## gaseous SiH3(SiMe3), name: (trimethylsilyl)silane
G0W0@ωB97X-D3(BJ)//ωB97X-D3(BJ) results
remark: not checked against measurements
E_B of occupied level 9 (numbered from the HOMO, degenerate levels grouped): 22.2 eV
E_B of occupied level 10 (numbered from the HOMO, degenerate levels grouped): 23.0 eV

## gaseous tBuCl, name: tert-butyl chloride
G0W0@ωB97X-D3(BJ)//ωB97X-D3(BJ) results
remark: not checked against measurements
E_B of occupied level 9 (numbered from the HOMO, degenerate levels grouped): 22.8 eV
E_B of occupied level 10 (numbered from the HOMO, degenerate levels grouped): 23.9 eV
E_B of occupied level 11 (numbered from the HOMO, degenerate levels grouped): 26.9 eV